optB88-vdW predicts that tetragonal Sr₂Cu₄GaSn₃ (#115) has a N(E) within ~0.4 eV of EF of 0.432 states/eV per atom.
r2SCAN predicts that a neutral Cu vacancy (site 1 of 5) in Ti6Cu5Al (P4mm) (48-atom cell) has a N(E) within ~0.4 eV of EF of 0.549 states/eV per atom.
r2SCAN gives V2MoGe6 (C222) a N(E) within ~0.4 eV of EF of 0.454 states/eV per atom.
optB86b-vdW gives orthorhombic Ti₈Nb₈Mo₁₅Pb (#71) a N(E) within ~0.4 eV of EF of 1.067 states/eV per atom.
HSE06 predicts that a Zn_Pt (q = 0) center (site 3 of 3) in orthorhombic Pt₅AuZn₂ (#55) (32-atom cell) has a N(E) within ~0.4 eV of EF of 0.523 states/eV per atom.
LAK predicts that trigonal CoPtNiSi₆ (#156) has a N(E) within ~0.4 eV of EF of 0.152 states/eV per atom.
PBEsol predicts that monoclinic AgBiF₅ (#15) has a N(E) within ~0.4 eV of EF of 0.249 states/eV per atom.
r2SCAN gives trigonal Hf₅ZrC₄N₂ (#156) a N(E) within ~0.4 eV of EF of 0.161 states/eV per atom.